First-principles data

DFT-HSE06 predicts that Nb(Hf)–Y(Hf) in monoclinic hafnium oxide (P21/c) (defect charge +1, electron spin 1/2, point symmetry ~C1) has a total spin population on the Hf atoms of -0.03 electrons, a total spin population on the Nb atoms of 0.00 electrons, a total spin population on the O atoms of 1.04 electrons and a total spin population on the Y atoms of 0.00 electrons.
DFT-HSE06 predicts that Hf(In)–O(i) in bixbyite indium oxide (net charge 0, electron spin 1/2, host In site with 6 bonds to O averaging 2.19 Å, symmetry close to C1) (remark: this charge is never the stable one) has a total spin population on the Hf atoms of -0.02 electrons, a total spin population on the In atoms of -0.01 electrons and a total spin population on the O atoms of 1.03 electrons.
DFT-HSE06 predicts that Si(Hf)–Si(Hf) in hafnium silicate (I41/amd) (+2 charge state, S = 1, near-C1 symmetry) has a total spin population on the Hf atoms of -0.02 electrons, a total spin population on the O atoms of 2.03 electrons and a total spin population on the Si atoms of -0.01 electrons.
r²SCAN on HSE06 geometries predicts that W(Hf)–O(i) in HZO (Pc) (polar orthorhombic polymorph, (001) planes occupied alternately by hafnium and zirconium, defect with net charge +1, electron spin 1/2 and symmetry close to C1) (remark: this charge is never the stable one) has a total spin population on the Hf atoms of 0.00 electrons, a total spin population on the O atoms of 1.03 electrons, a total spin population on the W atoms of -0.03 electrons and a total spin population on the Zr atoms of 0.01 electrons.
DFT-HSE06 gives Hf(La)–Hf(La) in hexagonal lanthanum oxide (P-3m1) (defect charge -1, electron spin 1/2, point symmetry ~C1) (remark: this charge is never the stable one; the cell is far too small for this state) a total spin population on the Hf atoms of 0.01 electrons, a total spin population on the La atoms of 0.53 electrons and a total spin population on the O atoms of 0.46 electrons.